Calculated properties

compound; space group; case; measured; theory; remark; result
HgZnSeTe; R3m; -1% uniaxial strain along [11-20]; -; HSE06; doubtful: it includes the strain energy of another functional's geometry; E(ε) − E(0) -0.156 meV atom⁻¹
ordered In₀.₅Ga₀.₅N; P4̄m2, #115; -; -; LDA; -; lowest zone-centre optic mode frequency (negative when imaginary) 143.9 1/cm
Sn₂SrCaTi₄O₁₂; I4/mmm, #139; -; -; MACE-MPA-0 (machine-learned potential); -; mean atomic volume 12.3 Å³ per atom
cubic perovskite KCoF₃; -; -; -; PBE; doubtful; density of states within about 0.4 eV of the Fermi energy 0.770 states/eV per atom
HfNbN₂; C2/m, #12; -1.2% uniaxial deformation along [100]; -; r2SCAN; -; density of states within about 0.2 eV of the Fermi energy 0.323 states/eV per atom
In₂AlP₂As; P3m1, #156; under 2 GPa pressure; -; PBE+D4; -; mean atomic volume 24.1 Å³ per atom
ordered W₀.₅Mo₀.₅Te₂; C2/m, #12; -; -; TASK; -; theoretical band gap 1.06 eV
Pb4Sb2S5Te2; R-3m; -1.6% uniaxial strain along [1-100]; -; vdW-DF-cx; -; mean atomic volume 27.7 Å³ per atom
Rb₂Pd₃Te₄; Fddd, #70; -; -; rev-vdW-DF2; -; electron effective mass m* 0.47 m_0
simple cubic Ge; -; -; Ge (Fd-3m): bulk modulus 77.2 GPa (isothermal); r2SCAN; -; K_0 81 GPa
SnSb₂Te₄; -; sheet; -; LDA; -; "a 4.268 Å; mean nearest-neighbour (NN) spacing 3.024 Å; geometric thickness (center to center of the outermost atoms) 10.96 Å"
Mg₄GeSiO₈; F4̄3m, #216; -; -; SCAN; -; mean atomic volume 9.6 Å³ per atom